Computed values

Formula & Symmetry & Functional & Remark & Energy of mixing from TeAsI and TeSbI in the P21/m structure [meV/atom] \\
\hline
As3 I4 Sb1 Te4 & Cm & DFT (LDA) & doubtful: it includes the strain energy of another functional's geometry & 8.540 \\